Crystal & Space group & System & Method & Remark & Result \\
\hline
cubic SrO (100) on top of orthorhombic Sr$_{2}$Sn (100) & - & - & r²SCAN+rVV10 with HSE06 band edges & - & valence band offset E$_{v}$(SrO) − E$_{v}$(Sr$_{2}$Sn) -3.68 eV; conduction band offset E$_{c}$(SrO) − E$_{c}$(Sr$_{2}$Sn) 0.564 eV \\
film of YSi on GaP (110) & - & - & DFT (r2SCAN) & - & specific interface energy γ$_{i}$ -0.709 J/m2 \\
Co8N & Fm-3m & - & DFT (r2SCAN) & - & shear modulus μ 100 GPa; Young's modulus of elasticity 261 GPa \\
film of K on Si (111) & - & - & DFT (r2SCAN) & - & specific interface energy γ$_{i}$ 0.431 J/m2 \\
L12 Pt$_{3}$In & Pm-3m, no. 221 & partner: SrTiO3(001) & r²SCAN+rVV10 & - & W$_{adh}$ with SrTiO$_{3}$(001) (DFT, r²SCAN+rVV10) 1.83 J/m2 \\
film of cubic CdF$_{2}$ (110) on orthorhombic MoO$_{3}$ (100) & - & - & r²SCAN+rVV10 & - & interfacial work of separation 0.373 J/m2; minimum distance across the interface d$_{min}$ 2.39 Å; interfacial dipole 0.587 eV \\
pyrite-type PdAs$_{2}$ (100)/orthorhombic Zn$_{2}$SnO$_{4}$ (001) [spinel (100)] interface & - & - & r²SCAN+rVV10 with HSE06 band edges & this method failed a lab check: a barrier's change between two metals on one substrate & Φ$_{Bn}$ 0.226 eV; Φ$_{Bp}$ 2.59 eV \\
cubic CaSe (100) on top of cubic BaSe (100) & - & - & r²SCAN+rVV10 with HSE06 band edges & - & valence band offset E$_{v}$(CaSe) − E$_{v}$(BaSe) -0.0432 eV; conduction band offset E$_{c}$(CaSe) − E$_{c}$(BaSe) 0.136 eV \\
P42/mnm MgF2(100) on Fm-3m CaS(100) & - & - & r²SCAN+rVV10 & - & interfacial work of separation 0.373 J/m2; minimum distance across the interface d$_{min}$ 2.28 Å; interfacial dipole 0.567 eV \\
film of Ruddlesden-Popper Ca$_{3}$Ti$_{2}$O$_{7}$ (100) on tetragonal BaO$_{2}$ (001) & - & - & r²SCAN+rVV10 & - & interfacial work of separation 1.39 J/m2; minimum distance across the interface d$_{min}$ 2.25 Å; interfacial dipole -0.430 eV \\
Fm-3m HfO2(110) on Pnma YF3(010) & - & - & r²SCAN+rVV10 with HSE06 band edges & - & valence band offset E$_{v}$(HfO$_{2}$) − E$_{v}$(YF$_{3}$) 3.34 eV; conduction band offset E$_{c}$(HfO$_{2}$) − E$_{c}$(YF$_{3}$) -1.55 eV \\
junction between In$_{0.875}$Ga$_{0.125}$As$_{0.4375}$P$_{0.5625}$ and In$_{x}$Ga$_{1-x}$P (x = 0.875), coherently strained to (001)-oriented InP & - & - & HSE06+SOC & - & conduction band offset E$_{c}$(In$_{0.875}$Ga$_{0.125}$P) − E$_{c}$(In$_{0.875}$Ga$_{0.125}$As$_{0.4375}$P$_{0.5625}$) 0.200 eV; valence band offset E$_{v}$(In$_{0.875}$Ga$_{0.125}$As$_{0.4375}$P$_{0.5625}$) − E$_{v}$(In$_{0.875}$Ga$_{0.125}$P) 0.207 eV; calculated energy gap of In$_{0.875}$Ga$_{0.125}$As$_{0.4375}$P$_{0.5625}$ 0.939 eV; calculated energy gap of In$_{0.875}$Ga$_{0.125}$P 1.35 eV \\
Hf7ZrO16 & P-42m & (111) surface & DFT (r2SCAN) & - & surface energy γ 1.1 J/m2 \\
Os (0001) in contact with Ta$_{2}$C (0001) & - & - & r²SCAN+rVV10 & - & interfacial work of separation 6.37 J/m2; work of adhesion (lesser of the work of separation and twice the metal surface energy) 6.37 J/m2; Young–Dupré contact angle 41.7 degrees; separation between the metal and substrate slabs 2.33 Å \\
In0.1875Ga0.8125As0.6875Sb0.3125/In0.375Al0.625As on InP(001) & - & - & HSE06+SOC & - & conduction band offset E$_{c}$(In$_{0.375}$Al$_{0.625}$As) − E$_{c}$(In$_{0.1875}$Ga$_{0.8125}$As$_{0.6875}$Sb$_{0.3125}$) 0.450 eV; valence band offset E$_{v}$(In$_{0.1875}$Ga$_{0.8125}$As$_{0.6875}$Sb$_{0.3125}$) − E$_{v}$(In$_{0.375}$Al$_{0.625}$As) 0.591 eV; calculated energy gap of In$_{0.1875}$Ga$_{0.8125}$As$_{0.6875}$Sb$_{0.3125}$ 0.569 eV; calculated energy gap of In$_{0.375}$Al$_{0.625}$As 1.61 eV \\
tetragonal ZnF$_{2}$ (110) on top of 4H SiC (10-10) & - & - & r²SCAN+rVV10 with HSE06 band edges & - & valence band offset E$_{v}$(ZnF$_{2}$) − E$_{v}$(SiC) -3.52 eV; conduction band offset E$_{c}$(ZnF$_{2}$) − E$_{c}$(SiC) -0.510 eV \\